Computed values

According to r²SCAN, CoMnRhSc [F-43m] has a ΔHf of -0.47 eV atom⁻¹.

At the r2SCAN+rVV10 level, BaFeSi [P4/nmm] (no spin) shows a ΔHf of -0.16 eV atom⁻¹.

According to r²SCAN, NaCr5Se8 [P-1] has a ΔHf of -0.88 eV atom⁻¹.

At the r2SCAN+rVV10 level, NdPmN2 [R-3m] shows a ΔHf of -1.71 eV atom⁻¹.

At the r2SCAN+U level, FeMoO4 [P2/c] shows a ΔHf of -1.85 eV atom⁻¹. Experiment gives FeMoO4 (phase not stated) a formation enthalpy of -1075 kJ/mol (298 K).

According to r2SCAN+rVV10, Eu2Se4Si [I-42d] has a ΔHf of -1.48 eV atom⁻¹.

According to r²SCAN, cubic CdF3K [Pm-3m] has a ΔHf of -2.68 eV atom⁻¹.

At the r²SCAN level, AlO4Re [C2/m] shows a ΔHf of -2.38 eV atom⁻¹.

At the r²SCAN level, Fe6Ga6Sc [Immm] shows a ΔHf of -0.19 eV atom⁻¹.

At the r²SCAN level, BeMgO8S2 [P-4] shows a ΔHf of -2.00 eV atom⁻¹.

According to r²SCAN, Cu3LaMn4O12 [P1] has a ΔHf of -1.87 eV atom⁻¹.

According to r2SCAN+rVV10, Mg3SbAs [Cmmm] has a ΔHf of -0.61 eV atom⁻¹.